Ca₂Pd₄Ga₃Sb (P4̄m2) | PBEsol | DOS within ~0.4 eV of E_F: 0.472 states/eV per atom
hexagonal Nb₅Si₃, Pt_{Si}, 16.7% Pt-doped | SOGGA | DOS within ~0.4 eV of E_F: 0.681 states/eV per atom
HfTe₃ (P2₁/m), Sn_{Hf}, 25% Sn-doped | optB86b-vdW | DOS within ~0.4 eV of E_F: 0.480 states/eV per atom
Mn₂Fe₂Ni (Cm) | PBEsol | DOS within ~0.4 eV of E_F: 1.448 states/eV per atom
Ba₃AlSn₂O₉ (P3̄m1) | PBEsol | DOS within ~0.4 eV of E_F: 0.590 states/eV per atom
Ti₂Al₃ (P4/m) | HSE12s | DOS within ~0.4 eV of E_F: 0.431 states/eV per atom
MnGa₄ (R3̄m), Fe_{Ga}, site fraction 1/24 | PBEsol | DOS within ~0.4 eV of E_F: 0.374 states/eV per atom | spin polarisation in the vicinity of the Fermi level: -5.37 % | net spin magnetization integrated over the cell: 2.064 μ_B | largest atomic spin magnetic moment: 2.140 μ_B
Rh3Cu5 (R-3m), neutral Cu vacancy (site 1 of 3), 32-atom cell | PBEsol | DOS within ~0.4 eV of E_F: 0.985 states/eV per atom
YNiSi (I4₁md), Cu_{Ni}, site fraction 1/10 | r2SCAN | DOS within ~0.4 eV of E_F: 0.645 states/eV per atom
WGe₂ (I4/mmm), vanadium atom occupying a W lattice site, site fraction 1/9 | PBEsol | DOS within ~0.4 eV of E_F: 0.298 states/eV per atom
Ti2AlN (P63/mmc), Pt substituting for Al, 5.56% Pt | HSE06 | DOS within ~0.4 eV of E_F: 0.336 states/eV per atom
Sr₂CuGa (R3m) | r2SCAN | DOS within ~0.4 eV of E_F: 0.749 states/eV per atom
BaCu₂InS₄ (I4̄2m), Ga_{In}, site fraction 1/4 | PBEsol | DOS within ~0.4 eV of E_F: 0.345 states/eV per atom
ScHf2Al9 (P4/mmm), Ga substituting for Al (site 4 of 4), 1 in 36 | r2SCAN+SOC | DOS within ~0.4 eV of E_F: 0.346 states/eV per atom
Pd₉Au₂Ag (P4/mmm) | r2SCAN | DOS within ~0.4 eV of E_F: 1.145 states/eV per atom
DyCoIn₅ (P4/mmm) | PBEsol | DOS within ~0.4 eV of E_F: 0.988 states/eV per atom | spin polarisation in the vicinity of the Fermi level: -59.30 % | largest atomic spin magnetic moment: 4.646 μ_B